Simulation summary

rev-vdW-DF2 predicts that the reaction Ru(Me-amd)2* + H* → Ru(Me-amd)* + HMe-amd* on Ru(10-15) (HMe-amd: N,N'-dimethylacetamidine, Me-amd: N,N'-dimethylacetamidinate) (remark: this method missed its lab check; the barrier may be far too high, as the path may not begin at the reactant's lowest pose) has a reaction barrier referenced to the separately adsorbed reactants of 1.49 eV. B2GP-PLYP-D3(BJ)//ωB97X-D3(BJ) gives the gas-phase dissociative electron attachment e⁻ + Mo(PhEt)(CO) → Mo(CO)⁻ + PhEt (PhEt: ethylbenzene) (remark: not checked against measurements; the double hybrid and the other functionals disagree; a ground state's spin is unsure) a thermochemical reaction threshold ΔE(0 K) of 2.62 eV. r²SCAN+rVV10 predicts that the etch step (*N)ZrF3 + HF(g) → *NH + ZrF4(g) (HF breaking the last Zr-N back bond; once the site has reacted with 2 HF; Zr in place of the reacting Si atom; the site also has a dative bond to *NH2) on (0001) surface of β-Si3N4 terminated by NH2 (6.0 nm⁻²) and NH (6.0 nm⁻²) (periodic slab with a lateral area of 1.50 nm²) (remark: not checked against measurements) has an energy of reaction for infinitely separated reactants and products of 0.34 eV, an energy change on forming the adsorbed products from the separated reactants of -1.67 eV and a desorption energy E_des of the volatile product of 2.01 eV. r2SCAN predicts that a free-standing (110) slab, 0.68 nm thick, of MoSi2 (No. 139) (slab of 3 atomic layers, ordered N adlayer (5.6 atoms/nm²) on the top surface) (remark: not checked against measurements) has an adsorption energy per N atom relative to ½ N2 (negative = bound, no ZPE) of -0.70 eV. r²SCAN+rVV10 predicts that a freestanding anatase-phase (I41/amd) TiO2 nanosheet with (112) faces and 6 cation layers (H2O adsorbed on both faces, 2 per 29 Å² on each) (remark: the same calculation in HSE06 missed its lab check; sensitive to the arrangement of H; the k-mesh can miss a band edge) has an E_vac − E_VBM(bulk) averaged over both surfaces of 6.58 eV. RPBE//r²SCAN+rVV10 predicts that the etch step *NbOF2 + *F → NbOF3(g) (the Nb is an adatom, and takes F from the terrace) on Nb(110) with 7.3 F per nm² on its terrace (1.23 nm² cell) (remark: not checked against measurements) has a net reaction energy after product desorption of 1.30 eV, a surface reaction energy before product desorption of 0.30 eV, a desorption energy of the product molecule of 1.01 eV, a reaction energy to the most stable adsorbed product state found of -0.04 eV and an energy to desorb the gaseous product from its lowest-energy adsorbed form found of 1.35 eV. HSE06+rVV10 on r²SCAN+rVV10 geometries predicts that single Na atom on suspended pristine single-layer 1H-MoS2, 2% biaxial tension applied (adsorption geometry, 81-atom sheet under periodic boundary conditions) (remark: the spin state depends on the k-mesh) has an absolute HOMO level on the vacuum scale, atom side of -4.15 eV and a LUMO energy relative to the vacuum level on the atom's side of -3.85 eV. r²SCAN+rVV10 predicts that an unsupported (111) nanosheet of 4 cation layers taken from the cubic P-43m polymorph of ZrO2 (both faces clean, not allowed to lower its symmetry) (remark: not checked against measurements; keeps its phase only while its symmetry is held) has an effective coordination number in cation layer 1, counted from the surface with the higher vacuum level of 6.5, an effective coordination number in cation layer 2, counted from the surface with the higher vacuum level of 7.4, an effective coordination number in cation layer 3, counted from the surface with the higher vacuum level of 7.4 and an effective coordination number in cation layer 4, counted from the surface with the higher vacuum level of 6.4.